Crystal, Space group, Case, Functional, Remark, Result
TiNb2CN2, No. 8, -, HSE06, -, average volume per atom 10.6 Å³/atom
Cs2SnH6, No. 164, -, LDA, doubtful, orientationally averaged effective hole mass (harmonic average) 0.691 m₀
InAlAsSb, No. 25, at a pressure of 0.5 GPa, SevenNet-0 (machine-learned potential), -, average volume per atom 29.4 Å³/atom
Zr2GaP, No. 166, -, PBEsol, doubtful, room-temperature resistivity 64.1 μΩ-cm
Lu2CuAl3, P3m1, -, PBEsol+SOC, -, density of states within about 0.2 eV of the Fermi energy 0.499 states/eV per atom
Sr2MnO2F2, No. 139, -, HSE06, not the ground state, Hill-averaged shear modulus GH 60.15 GPa; aggregate Young's modulus Y (VRH) 151.3 GPa; second-order elastic constant C11 216.3 GPa; second-order elastic constant C12 80.40 GPa; second-order elastic constant C13 54.28 GPa; second-order elastic constant C33 150.4 GPa
Co3NiTe8, R-3, -, PET-OMat-S (machine-learned potential), -, average volume per atom 21.3 Å³/atom
Tl3Ga3S3Te2Se, No. 157, -, r2SCAN+D3(BJ), -, crystallographic density Dx 6.228 g/cc; mean nearest-neighbour (NN) spacing 2.565 Å; lattice parameter a 6.811 Å; c lattice constant 8.314 Å; average of the 4 shortest interatomic distances from the Tl site 2.735 Å
CsTiO6I, No. 149, -, DSH, -, calculated min. direct gap 5.697 eV
CaCu2AlS4, I-42m, -, PBEsol, without LO-TO splitting, maximum zone-center phonon frequency (no LO-TO splitting) 448 cm-1
NbPtGa, No. 216, -, r2SCAN, -, bulk modulus B 182 GPa
AuMgCu2, P4/mmm, -, HSE06, -, density of states within about 0.2 eV of the Fermi energy 0.240 states/eV per atom; Fermi-surface average of vF 12.65 10⁵ m/s; Hill-averaged shear modulus GH 40.20 GPa; aggregate Young's modulus Y (VRH) 106.7 GPa; second-order elastic constant C11 135.4 GPa; second-order elastic constant C12 94.55 GPa